Substitutional Sc (Mo site) at the mixed-character 1/2⟨111⟩ dislocation with 71° between line and Burgers vector in Mo (#229) (Burgers vector 1/2⟨111⟩, line along ⟨111⟩, glide plane (110), one defect per 8.1 Å of line) was studied in DFT-PBEsol (remark: the same calculation in r2SCAN missed its lab check in other metals), where its dislocation binding energy E_b (E_b > 0 means attraction) equals 0.61 eV. Interstitial titanium atom at the Frank partial dislocation bounding an extrinsic stacking fault in Si (#227) (Burgers vector 1/3⟨111⟩, line along ⟨110⟩, fault plane (111), core structure: 5/7 ring, with every atom fourfold, one defect per 15.4 Å of line) was studied in DFT-r2SCAN (remark: this method missed its lab check), where its segregation energy to the dislocation for charge state +1, sign chosen so that positive means attraction equals 0.61 eV and its segregation energy to the dislocation for charge state 0, sign chosen so that positive means attraction equals 0.97 eV. Substitutional Si (W site) at the mixed-character 1/2⟨111⟩ dislocation with 71° between line and Burgers vector in W (#229) (Burgers vector 1/2⟨111⟩, line along ⟨111⟩, glide plane (110), one defect per 8.2 Å of line) was studied in RPBE on PBEsol geometries (remark: the same calculation in r2SCAN missed its lab check), where its dislocation binding energy E_b (E_b > 0 means attraction) equals 1.36 eV. Within HSE06 on r²SCAN geometries, Cu_Si at the Si core of the basal-plane 90° Shockley partial dislocation in SiC (#186) (4H polytype, Burgers vector 1/3⟨1-100⟩, line along ⟨11-20⟩, glide plane (0001), core structure: glide set, with the double-period reconstruction, one defect per 12.3 Å of line) (remark: the same calculation in r2SCAN missed its lab check in Si; the clean core has a lower form, which was corrected for) is found to have a dislocation binding energy with the Fermi level at the middle of the band gap, positive if attractive, defect charge -1 in the bulk and 0 at the dislocation core of 2.64 eV, a segregation energy to the dislocation for charge state +1, sign chosen so that positive means attraction of 3.85 eV, a segregation energy to the dislocation for charge state 0, sign chosen so that positive means attraction of 2.98 eV, a segregation energy to the dislocation for charge state -1, sign chosen so that positive means attraction of 2.62 eV and a segregation energy to the dislocation for charge state -2, sign chosen so that positive means attraction of 1.71 eV. Interstitial H at the As core of the 30° Shockley partial in GaAs (F-43m) (Burgers vector 1/6⟨112⟩, line along ⟨110⟩, glide plane (111), core structure: glide set, with its core atoms paired along the line, one defect per 16.0 Å of line) was studied in HSE06 on r²SCAN geometries (remark: the same calculation in r2SCAN missed its lab check in Si; includes the potential of a charged line, which depends on the cell), where its defect–dislocation binding energy at E_F = E_V + 0.12 eV, positive for attraction equals 0.24 eV and its defect–dislocation binding energy at E_F = E_V + 0.93 eV, positive for attraction equals 1.81 eV. Si on Ga's site at the threading screw (c-type) dislocation in GaN (P63mc) (Burgers vector [0001], line along [0001], lowest core structure found, one defect per 10.4 Å of line) was studied in HSE06 on r²SCAN geometries (remark: the same calculation in r2SCAN missed its lab check in Si), where its defect–dislocation binding energy at E_F = E_V + 1.36 eV, positive for attraction equals 0.48 eV and its defect–dislocation binding energy at E_F = E_V + 3.07 eV, positive for attraction equals 1.35 eV. Within r²SCAN on PBEsol geometries, O_i at the 1/2⟨110⟩ 60° dislocation in Cu (#225) (Burgers vector 1/2⟨110⟩, line along ⟨110⟩, glide plane (111), one defect per 7.6 Å of line) (remark: this method missed its lab check) is found to have a dislocation binding energy E_b (E_b > 0 means attraction) of 0.62 eV. Within DFT-PBEsol, Cu on Rh's site at the 1/2⟨110⟩ edge dislocation in Rh (Fm-3m) (Burgers vector 1/2⟨110⟩, line along ⟨112⟩, glide plane (111), one defect per 9.3 Å of line) (remark: the same calculation in r2SCAN missed its lab check in other metals) is found to have a dislocation binding energy E_b (E_b > 0 means attraction) of 0.38 eV. Within DFT-r2SCAN, Al substituting for Ge at the 90° Shockley partial in Ge (#227) (Burgers vector 1/6⟨112⟩, line along ⟨110⟩, glide plane (111), core structure: glide set, with the double-period reconstruction, one defect per 16.1 Å of line) (remark: this method missed its lab check in Si) is found to have a defect–dislocation binding energy at E_F = E_V + 0.02 eV, positive for attraction of 0.32 eV and a defect–dislocation binding energy at E_F = E_V + 0.24 eV, positive for attraction of 0.32 eV. Within r²SCAN on PBEsol geometries, Al substituting for Ru at an ⟨a⟩-type edge dislocation on the prismatic plane in Ru (#194) (Burgers vector 1/3⟨11-20⟩, line along [0001], glide plane (1-100), one defect per 8.5 Å of line) (remark: this method missed its lab check in other metals) is found to have a dislocation binding energy E_b (E_b > 0 means attraction) of 1.04 eV. Mg_Al at an (a+c)-type threading mixed dislocation in aluminum nitride (AlN) (#186) (Burgers vector 1/3⟨11-23⟩, line along [0001], glide plane (1-100), lowest core structure found, one defect per 10.0 Å of line) was studied in DFT-r2SCAN (remark: this method missed its lab check in Si; may not be converged with the cell's size), where its segregation energy to the dislocation for charge state -1, sign chosen so that positive means attraction equals 1.25 eV and its segregation energy to the dislocation for charge state 0, sign chosen so that positive means attraction equals 2.28 eV. Co on Ir's site at the 1/2⟨110⟩ edge dislocation in Ir (Fm-3m) (Burgers vector 1/2⟨110⟩, line along ⟨112⟩, glide plane (111), one defect per 9.4 Å of line) was studied in RPBE on PBEsol geometries (remark: the same calculation in r2SCAN missed its lab check in other metals), where its dislocation binding energy E_b (E_b > 0 means attraction) equals 0.40 eV.